r2SCAN gives Mg2Pd3Au2 (space group C2/m) a magnitude of e²qQ/h at the Au site of 150 MHz and a highest ν<sub>NQR</sub>(Au) of 74.9 MHz.
r2SCAN predicts that tetragonal Ca<sub>2</sub>NiIrN<sub>2</sub> (space group P4<sub>2</sub>/mnm) has a magnitude of e²qQ/h at the Ir site of 1136 MHz and a highest ν<sub>NQR</sub>(Ir) of 568 MHz.
r2SCAN gives Ba6RhAg2Au (space group P21/c) a magnitude of e²qQ/h at the Au site of 65.0 MHz and a highest ν<sub>NQR</sub>(Au) of 36.7 MHz.
r2SCAN predicts that tetragonal Zr<sub>4</sub>RuIr<sub>3</sub> (space group I4/mmm) has a magnitude of e²qQ/h at the Ru site of 12.7 MHz and a highest ν<sub>NQR</sub>(Ru) of 3.80 MHz.
r2SCAN gives orthorhombic LaAuZn<sub>2</sub>Ga (space group Imm2) a magnitude of e²qQ/h at the Au site of 90.8 MHz and a highest ν<sub>NQR</sub>(Au) of 45.6 MHz.
r2SCAN predicts that Sr2Ir3Sn (space group R-3m) has a magnitude of e²qQ/h at the Ir site of 358 MHz and a highest ν<sub>NQR</sub>(Ir) of 179 MHz.
r2SCAN gives Mn3IrGe (space group P213) a magnitude of e²qQ/h at the Ir site of 134 MHz and a highest ν<sub>NQR</sub>(Ir) of 76.2 MHz.
r2SCAN gives monoclinic LaCu<sub>2</sub>F<sub>8</sub> (space group C2) a magnitude of e²qQ/h at the Cu site of 40.7 MHz and a highest ν<sub>NQR</sub>(Cu) of 20.4 MHz.